{"formula": "TiSi2 (titanium disilicide)", "sg": "I4/mmm", "xc": "r²SCAN", "net magnetization [μB per atom]": 0.00}